hydroxylated monoclinic ZrO2(-111), with 4.5 bridging OH per nm², O atom (bonded to H and O; donating an H bond to O) of intact adsorbed H2O2, coverage 0.75 per nm² by r2SCAN on r2SCAN+rVV10 geometries (remark: at best metastable, as a reacted form is lower; a bond of the surface opens; less sure, as electrons probably drifted into a level that the hole pulls down) -> O Bader charge (core-hole state, incl. hole charge) -0.40 e, adsorbate's uptake of Bader electrons in response to core ionisation (overstates the charge transfer) 0.34
SiO2(101) (α-cristobalite, single SiOH: 4.9 nm⁻²), O atom (bonded to W; one of 2 alike) of intact adsorbed WO2Cl2, adsorbed at an areal density of 0.61/nm² by r2SCAN on r2SCAN+rVV10 geometries -> ground-state partial charge on O from Bader analysis -0.79 e, O Bader charge (core-hole state, incl. hole charge) -0.50 e, adsorbate's uptake of Bader electrons in response to core ionisation (overstates the charge transfer) 0.11
clean (10-10) surface of wurtzite ZnO, surface O atom (bonded to 2 Zn, and to W of the adsorbate; level with the adsorbate-free surface's top heavy atom) beside the adsorbed product of the step WF5* → WF4* + F* (earlier: WF6 dissociates at its bond to F), adsorbed at an areal density of 0.75/nm² by r2SCAN on r2SCAN+rVV10 geometries (remark: the product may have lower forms; less sure, as electrons probably drifted into a level that the hole pulls down) -> O Bader charge (core-hole state, incl. hole charge) -0.78 e
zircon-type hafnium orthosilicate, vacancy–H complex (V_O–H_i), charge +1, atom: O with 1 Si at 1.61 Å and 2 Hf at 2.19 to 2.23 Å, 2.4 Å from the defect by DFT (r2SCAN) (remark: the H fills the vacancy) -> ground-state q_Bader(O) -1.50 e, O Bader charge variation ΔQ with respect to the perfect lattice -0.02 e
distorted, bare (100) slab of cubic TaN, O atom (bonded to C, and to Ta of the surface) of intact adsorbed EtCOOH, adsorbed at an areal density of 0.65/nm² by r2SCAN on r2SCAN+rVV10 geometries (remark: the thin slab distorts; the surface is metastable, as it has a lower form; at best metastable, as a reacted form is lower) -> ground-state partial charge on O from Bader analysis -1.23 e, O Bader charge (core-hole state, incl. hole charge) -0.73 e, adsorbate's uptake of Bader electrons in response to core ionisation (overstates the charge transfer) 0.52
C-type yttrium(III) oxide, Ge–Ge complex (Ge_Y–Ge_Y), -2 charge state, on two yttrium sites, one coordinated by 6 O at 2.25 to 2.33 Å and the other by 6 O at 2.28 Å by DFT (r2SCAN) -> Bader effective charge of an individual O atom at a distance of 1.7 Å from the defect center -1.40 e, Bader effective charge of an individual O atom at a distance of 1.9 Å from the defect center -1.40 e, Bader effective charge of an individual O atom at a distance of 2.7 Å from the defect center -1.43 e, Bader effective charge of an individual Y atom at a distance of 2.8 Å from the defect center 2.20 e, Bader effective charge of an individual O atom at a distance of 3.0 Å from the defect center -1.43 e, Bader effective charge of an individual Y atom at a distance of 3.2 Å from the defect center 2.21 e
bare anatase TiO2(101), O atom (bonded to C) of intact adsorbed CO, coverage 0.86 per nm² by r2SCAN on r2SCAN+rVV10 geometries -> ground-state partial charge on O from Bader analysis -1.11 e
cubic scandium(III) oxide, Sc-site Zr (Zr_Sc), charge state -1, at the Sc site coordinated by 6 O at 2.08–2.16 Å by DFT (r2SCAN) -> average partial charge from Bader analysis of 3 oxygen atoms 2.1 Å away from the defect center -1.38 e, average partial charge from Bader analysis of 2 oxygen atoms 2.2 Å away from the defect center -1.39 e, Bader effective charge of an individual O atom at a distance of 2.4 Å from the defect center -1.39 e, Bader effective charge of an individual Sc atom at a distance of 3.2 Å from the defect center 2.06 e, average partial charge from Bader analysis of 3 scandium atoms 3.3 Å away from the defect center 2.06 e, mean Bader charge on the 3 Sc atoms in the lower-valued of 2 groups at 3.4 Å from the defect centre 1.94 e
monoclinic HfO2(-111) hydroxylated to 2.3 bridged and 2.3 terminal OH groups/nm², surface O atom (bonded to H and Hf, and to Ti of the adsorbate; accepting an H bond from O; 0.1 Å above the adsorbate-free surface's top heavy atom) beside intact adsorbed Ti(OiPr)4, adsorbed at an areal density of 0.57/nm² by r2SCAN on r2SCAN+rVV10 geometries -> ground-state partial charge on O from Bader analysis -1.28 e, O Bader charge (core-hole state, incl. hole charge) -0.84 e
amorphous ZrO2 film with TiN(001) top and bottom electrodes and 5.2 × 10¹⁴ cm⁻² of extra oxygen, added O atom (bonded to 6 Ti at 2.19 to 2.21 Å; 4.3 Å into the electrode from the electrode's outer plane) at O on N's site (4.3 Å into the electrode from the electrode's outer plane) in a stack by DFT (r2SCAN) (remark: one small model of the interface) -> Bader partial charge q of oxygen (ground state) -1.47 e
hexagonal lanthanum(III) oxide, La-site Bi (Bi_La), charge +2, on the O site with 4 La at 2.37 to 2.45 Å, atom: O with 1 Bi at 2.21 Å and 5 La at 2.65 to 3.25 Å, 2.2 Å from the defect by DFT (r2SCAN) -> ground-state q_Bader(O) -1.29 e, O Bader charge variation ΔQ with respect to the perfect lattice 0.15 e
bare Al(111), O atom (in CO; bonded to C) of the adsorbed product of the step W(CO)6 → W(CO)5* + CO*, coverage 0.91 per nm² by r2SCAN on r2SCAN+rVV10 geometries (remark: the product may have lower forms) -> ground-state partial charge on O from Bader analysis -1.10 e, O Bader charge (core-hole state, incl. hole charge) -0.72 e, adsorbate's uptake of Bader electrons in response to core ionisation (overstates the charge transfer) 1.14